Within r2SCAN+rVV10, Hf4N3 (space group R3m) is found to have an elongation of the equilibrium shape of 1.08, a flatness of the equilibrium shape of 1, a share of the equilibrium shape on its main form of face of 49 %, a mean surface energy of the equilibrium shape of 2.32 J/m², a formation energy of a 5 nm particle of -1.475 eV per atom and a sphericity of the equilibrium shape of 0.93.

Ta$_4$GeB (space group P4/mcc) was studied in r2SCAN+rVV10, where its elongation of the equilibrium shape equals 1, its flatness of the equilibrium shape equals 1.031, its share of the equilibrium shape on its main form of face equals 27 %, its mean surface energy of the equilibrium shape equals 3.13 J/m², its formation energy of a 5 nm particle equals -0.180 eV per atom and its sphericity of the equilibrium shape equals 0.97.

Within r2SCAN+rVV10, SrPtIn$_2$ (space group Cmcm) is found to have an elongation of the equilibrium shape of 1.01, a flatness of the equilibrium shape of 1.11, a share of the equilibrium shape on its main form of face of 30 %, a mean surface energy of the equilibrium shape of 0.985 J/m², a formation energy of a 5 nm particle of -0.605 eV per atom and a sphericity of the equilibrium shape of 0.95.

Within r²SCAN, Sc$_3$CoC$_4$ (space group Immm) is found to have an elongation of the equilibrium shape of 1.01, a flatness of the equilibrium shape of 1.21, a mean surface energy of the equilibrium shape of 1.73 J/m², a formation energy of a 5 nm particle of -0.374 eV per atom and a sphericity of the equilibrium shape of 0.88.

Within r²SCAN, Hf$_3$AlB$_8$ (space group P6/mmm) is found to have an elongation of the equilibrium shape of 1, a flatness of the equilibrium shape of 2.071, a share of the equilibrium shape on its main form of face of 46 %, a mean surface energy of the equilibrium shape of 2.24 J/m², a formation energy of a 5 nm particle of -0.583 eV per atom and a sphericity of the equilibrium shape of 0.86.

Within r²SCAN, W$_3$Mn$_3$B$_4$ (space group Amm2) is found to have an elongation of the equilibrium shape of 1.02, a flatness of the equilibrium shape of 1.09, a mean surface energy of the equilibrium shape of 3.091 J/m² and a formation energy of a 5 nm particle of -0.153 eV per atom.

Ir2NbAl (space group P4/mmm) was studied in r²SCAN, where its elongation of the equilibrium shape equals 1, its flatness of the equilibrium shape equals 1.07, its mean surface energy of the equilibrium shape equals 2.656 J/m², its formation energy of a 5 nm particle equals -0.569 eV per atom and its sphericity of the equilibrium shape equals 0.96.

Within r2SCAN+rVV10, Hf$_3$N$_2$ (space group P6$_3$mc) is found to have an elongation of the equilibrium shape of 1.13, a flatness of the equilibrium shape of 1, a share of the equilibrium shape on its main form of face of 41 %, a mean surface energy of the equilibrium shape of 2.468 J/m², a formation energy of a 5 nm particle of -1.365 eV per atom and a sphericity of the equilibrium shape of 0.95.

Within r²SCAN, Ti$_5$MoN$_6$ (space group C2/m) is found to have an elongation of the equilibrium shape of 1, a flatness of the equilibrium shape of 1.01, a share of the equilibrium shape on its main form of face of 66 %, a mean surface energy of the equilibrium shape of 1.388 J/m², a formation energy of a 5 nm particle of -1.553 eV per atom and a sphericity of the equilibrium shape of 0.81.

Hf2ZrGaN (space group Cmcm) was studied in r²SCAN, where its elongation of the equilibrium shape equals 1.06, its flatness of the equilibrium shape equals 1.011, its share of the equilibrium shape on its main form of face equals 38 %, its mean surface energy of the equilibrium shape equals 2.05 J/m², its formation energy of a 5 nm particle equals -0.874 eV per atom and its sphericity of the equilibrium shape equals 0.94.

Within r²SCAN, Ho$_4$CdS$_2$ (space group Cmcm) is found to have an elongation of the equilibrium shape of 1.12, a flatness of the equilibrium shape of 1.04, a share of the equilibrium shape on its main form of face of 51 %, a mean surface energy of the equilibrium shape of 1.01 J/m², a formation energy of a 5 nm particle of -1.227 eV per atom and a sphericity of the equilibrium shape of 0.90.

Within r2SCAN+rVV10, CaY$_2$O$_2$ (space group I4/mmm) is found to have an elongation of the equilibrium shape of 1, a flatness of the equilibrium shape of 1.21, a mean surface energy of the equilibrium shape of 0.804 J/m², a formation energy of a 5 nm particle of -2.361 eV per atom and a sphericity of the equilibrium shape of 0.90.

Within r²SCAN, MnIr$_2$ (space group Cm) is found to have an elongation of the equilibrium shape of 1, a flatness of the equilibrium shape of 1.03, a mean surface energy of the equilibrium shape of 2.40 J/m², a formation energy of a 5 nm particle of -0.011 eV per atom and a sphericity of the equilibrium shape of 0.94.

Within r2SCAN+rVV10, LaCoGe3 (space group I4mm) is found to have an elongation of the equilibrium shape of 1.15, a flatness of the equilibrium shape of 1, a share of the equilibrium shape on its main form of face of 39 %, a mean surface energy of the equilibrium shape of 1.358 J/m², a formation energy of a 5 nm particle of -0.403 eV per atom and a sphericity of the equilibrium shape of 0.96.

Within r2SCAN+rVV10, Pr$_4$BBr$_5$ (space group C2/m) is found to have an elongation of the equilibrium shape of 2.03, a flatness of the equilibrium shape of 1.345, a share of the equilibrium shape on its main form of face of 43 %, a mean surface energy of the equilibrium shape of 0.34 J/m², a formation energy of a 5 nm particle of -1.536 eV per atom and a sphericity of the equilibrium shape of 0.81.

NbO (space group Pm$\bar{3}$m) was studied in r²SCAN, where its elongation of the equilibrium shape equals 1, its flatness of the equilibrium shape equals 1, its share of the equilibrium shape on its main form of face equals 65 %, its mean surface energy of the equilibrium shape equals 1.815 J/m², its formation energy of a 5 nm particle equals -2.029 eV per atom and its sphericity of the equilibrium shape equals 0.90.

SrSiO3 (space group Pm-3m) was studied in r2SCAN+rVV10, where its elongation of the equilibrium shape equals 1, its flatness of the equilibrium shape equals 1, its share of the equilibrium shape on its main form of face equals 100 %, its mean surface energy of the equilibrium shape equals 0.82 J/m², its formation energy of a 5 nm particle equals -3.025 eV per atom and its sphericity of the equilibrium shape equals 0.95.

NpTaO$_4$ (space group P2/c) was studied in r²SCAN, where its elongation of the equilibrium shape equals 1.46, its flatness of the equilibrium shape equals 1.08, its share of the equilibrium shape on its main form of face equals 45 %, its mean surface energy of the equilibrium shape equals 0.946 J/m², its formation energy of a 5 nm particle equals -3.262 eV per atom and its sphericity of the equilibrium shape equals 0.88.

NiGa5 (space group I4/mcm) was studied in r²SCAN, where its elongation of the equilibrium shape equals 1.1, its flatness of the equilibrium shape equals 1, its mean surface energy of the equilibrium shape equals 0.826 J/m², its formation energy of a 5 nm particle equals -0.051 eV per atom and its sphericity of the equilibrium shape equals 0.96.

Ta$_5$W$_{11}$ (space group Pm) was studied in r2SCAN+rVV10, where its elongation of the equilibrium shape equals 1, its flatness of the equilibrium shape equals 1, its mean surface energy of the equilibrium shape equals 3.785 J/m², its formation energy of a 5 nm particle equals 0.394 eV per atom and its sphericity of the equilibrium shape equals 0.96.

Within r2SCAN+rVV10, Sc$_5$Ge$_2$Te$_2$ (space group Cmce) is found to have an elongation of the equilibrium shape of 1, a flatness of the equilibrium shape of 1.752, a share of the equilibrium shape on its main form of face of 41 %, a mean surface energy of the equilibrium shape of 0.96 J/m², a formation energy of a 5 nm particle of -0.946 eV per atom and a sphericity of the equilibrium shape of 0.89.

Within r2SCAN+rVV10, Hg7Cd4 (space group P-6m2) (remark: with most of the surface rearranged) is found to have an elongation of the equilibrium shape of 1.01, a flatness of the equilibrium shape of 1, a mean surface energy of the equilibrium shape of 0.55 J/m², a formation energy of a 5 nm particle of 0.110 eV per atom and a sphericity of the equilibrium shape of 0.97.

Within r²SCAN, Zr2N (space group P42/mnm) is found to have an elongation of the equilibrium shape of 1.05, a flatness of the equilibrium shape of 1, a share of the equilibrium shape on its main form of face of 42.5 %, a mean surface energy of the equilibrium shape of 2.07 J/m², a formation energy of a 5 nm particle of -1.118 eV per atom and a sphericity of the equilibrium shape of 0.95.

Within r²SCAN, MgZrN2 (space group I41/amd) is found to have an elongation of the equilibrium shape of 1, a flatness of the equilibrium shape of 1.01, a share of the equilibrium shape on its main form of face of 42 %, a mean surface energy of the equilibrium shape of 1.35 J/m², a formation energy of a 5 nm particle of -1.473 eV per atom and a sphericity of the equilibrium shape of 0.85.